Computed values

[r²SCAN+rVV10] diamond(111), with one H on each top C atom, etch step (*C)3CH + HF(g) → (*C)3CF + H2(g) (HF replacing H), 0.88 nm² cell: final-state length of the newly formed C–F bond = 1.42 angstrom